Simulation summary

Task: estimate the PET-OMAD-S (machine-learned potential) result for MgCdSe$_2$ in Pmc2$_1$ (remark: without LO-TO splitting).
Answer: highest zone-center phonon 280 cm⁻¹